1. MgTiF$_6$ (magnesium hexafluorotitanate) (Fm$\bar{3}$m), Bi dopant on a Mg site, substitution level 1/4: rVV10 net spin magnetic moment per cell 1 Bohr magnetons, maximum spin magnetic moment on a single atom 0.298 Bohr magnetons
2. ZnMoO$_4$ (zinc molybdate) (P2/c), As dopant on a Zn site, substitution level 1/4: BEEF-vdW net spin magnetic moment per cell 0.999 Bohr magnetons
3. HfSSe (P1), As dopant on a Se site (site 1 of 5), substitution level 1/10: TM (remark: doubtful) net spin magnetic moment per cell 0.219 Bohr magnetons, maximum spin magnetic moment on a single atom 0.044 Bohr magnetons
4. NbVI6 (P-31m), neutral Nb-on-I antisite, 24-atom cell: r2SCAN-L net spin magnetic moment per cell 6 Bohr magnetons, maximum spin magnetic moment on a single atom 2.470 Bohr magnetons
5. CrSi4P4 (P1), Se substituting for P (site 1 of 4), 1 in 16: HSE net spin magnetic moment per cell 7.012 Bohr magnetons, maximum spin magnetic moment on a single atom 2.413 Bohr magnetons
6. AlFeLi$_2$O$_4$ (Pmn2$_1$), S dopant on an O site (site 2 of 3), substitution level 1/16: DFT-LDA net spin magnetic moment per cell 20 Bohr magnetons, maximum spin magnetic moment on a single atom 3.550 Bohr magnetons
7. tetragonal strontium titanate (I4/mcm), Na dopant on a Sr site, substitution level 1/8: GGA-PBEsol (remark: doubtful) net spin magnetic moment per cell 0.400 Bohr magnetons, maximum spin magnetic moment on a single atom 0.023 Bohr magnetons
8. CdMgSTe (P3m1), Sb dopant on a Te site (site 1 of 3), substitution level 1/12: r²SCAN (remark: doubtful: the moment doesn't fit the electron count, so bands are partly filled on this k-mesh) net spin magnetic moment per cell 0.556 Bohr magnetons, maximum spin magnetic moment on a single atom 0.169 Bohr magnetons
9. AlGa$_3$P$_3$As (Pmm2), neutral Ga vacancy defect (site 3 of 3), 32 atoms per supercell: PBEsol+SOC (remark: doubtful) net spin magnetic moment per cell 1.074 Bohr magnetons
10. Ag2TeI4 (I4/m), P substituting for Te, 1 in 4: GGA-PBEsol net spin magnetic moment per cell 0.998 Bohr magnetons, maximum spin magnetic moment on a single atom 0.343 Bohr magnetons
11. RhRb$_3$F$_6$ (P$\bar{1}$), neutral native Rb interstitial, 30 atoms per supercell: r2SCAN+D3(BJ) net spin magnetic moment per cell 1 Bohr magnetons, maximum spin magnetic moment on a single atom 0.749 Bohr magnetons
12. ordered Sc$_{0.625}$Al$_{0.375}$N (P2/m), Hg dopant on an Al site (site 1 of 2), substitution level 1/6: HSE (remark: doubtful) net spin magnetic moment per cell 0.500 Bohr magnetons, maximum spin magnetic moment on a single atom 0.110 Bohr magnetons
13. RbCuCl$_3$ (rubidium copper trichloride) (I4/mmm), neutral O interstitial, 30 atoms per supercell: r²SCAN net spin magnetic moment per cell 0.057 Bohr magnetons, maximum spin magnetic moment on a single atom 0.454 Bohr magnetons
14. AgNiCo$_2$ (P4/mmm), Zn dopant on a Ni site, substitution level 1/8: r²SCAN (remark: doubtful) net spin magnetic moment per cell 35.51 Bohr magnetons
15. Zn$_3$CdBe$_4$Te$_8$ (P3m1), neutral Be vacancy defect (site 2 of 4), 48 atoms per supercell: GGA-PBEsol (remark: doubtful) net spin magnetic moment per cell 0.272 Bohr magnetons, maximum spin magnetic moment on a single atom 0.029 Bohr magnetons
16. AmSb (americium antimonide) (R$\bar{3}$m), Cd dopant on a Sb site, substitution level 1/14: MS-PBEl net spin magnetic moment per cell 0.000 Bohr magnetons, maximum spin magnetic moment on a single atom 6.554 Bohr magnetons
17. L12 FeNi$_3$, Pb dopant on a Ni site, substitution level 1/24: GGA-PBEsol (remark: doubtful) net spin magnetic moment per cell 36.94 Bohr magnetons
18. NaInGe2O6 (C2/c), neutral F interstitial, 40-atom cell: GGA-PBEsol net spin magnetic moment per cell 1 Bohr magnetons, maximum spin magnetic moment on a single atom 0.616 Bohr magnetons
19. VMo$_2$WTe$_8$ (P1), neutral Te-on-Mo antisite (site 1 of 2), 24 atoms per supercell: HSE (remark: doubtful) net spin magnetic moment per cell 2.223 Bohr magnetons, maximum spin magnetic moment on a single atom 1.664 Bohr magnetons
20. InCu$_2$O$_4$ (I4$_1$/a), neutral In vacancy defect, 28 atoms per supercell: HSE net spin magnetic moment per cell 1 Bohr magnetons, maximum spin magnetic moment on a single atom 0.355 Bohr magnetons
21. CoGeTe (Pbca), neutral Te-on-Ge antisite, 24 atoms per supercell: r²SCAN (remark: doubtful: the moment doesn't fit the electron count, so bands are partly filled on this k-mesh) net spin magnetic moment per cell 1.666 Bohr magnetons, maximum spin magnetic moment on a single atom 0.650 Bohr magnetons
22. graphite (C) (P63/mmc), Co substituting for C (site 1 of 2), 3.57% Co: HSE (remark: doubtful) net spin magnetic moment per cell 0.500 Bohr magnetons, maximum spin magnetic moment on a single atom 0.077 Bohr magnetons
23. W3S4Te2 (Cm), Bi substituting for Te (site 1 of 2), 1 in 6: vdW-DF (remark: doubtful: the moment doesn't fit the electron count, so bands are partly filled on this k-mesh) net spin magnetic moment per cell 0.852 Bohr magnetons, maximum spin magnetic moment on a single atom 0.168 Bohr magnetons
24. RhKO$_2$ (R$\bar{3}$m), N dopant on an O site, dopant: N, 7.14%: r²SCAN net spin magnetic moment per cell 0.999 Bohr magnetons, maximum spin magnetic moment on a single atom 0.289 Bohr magnetons